crystal, space group, theory, DOS near EF (about ±0.4 eV) [states/eV per atom], maximum site-projected spin moment [Bohr magnetons]
LiVO2, I41/amd, WC, 0.490, 1.461